Simulation summary

Crystal & Space group & Theory & Result \\
\hline
RhIrPdPt & #160 & r²SCAN & colour CIELAB (L*) 89; colour CIELAB (a*) 0.00; colour CIELAB (b*) 3; colour CIELAB (C*) 3 \\
AuInGeSe3 & #63 & r²SCAN & electron mass (along a) 0.17 m_e; electron mass (along c) 0.44 m_e; electron mass (along b) 0.49 m_e \\
CmPoCl & #62 & r2SCAN+rVV10 shifted to the HSE06 gap & refractive index at long wavelengths 2.99; electronic permittivity 8.95; refractive index at 589 nm 3.84; birefringence at long wavelengths 0.119; birefringence at 589 nm 0.291; onset of direct absorption at 1 per μm 1.97 eV \\
Na2TlIrF8 & #65 & r²SCAN & volume 14 Å³ per atom \\
ZrTiFe & Imma & r²SCAN & volume 17 Å³ per atom \\
Ti5Fe4Ir & #123 & r²SCAN & wavelength (dip in reflectance) 480 nm; reflectance (dip in reflectance) 47 % \\
Cs2MnTiTe4 & #70 & r2SCAN+rVV10 & electron effective mass 2.30 electron masses \\
Zn3SnS2F6 & P-3m1 & r²SCAN & electrons per atom (filled shells, S 3p) 5.1; band centre from the valence band top (filled shells, S 3p) -0.93 eV; electrons per atom (filled shells, F 2p) 5.7; band centre from the valence band top (filled shells, F 2p) -3.55 eV \\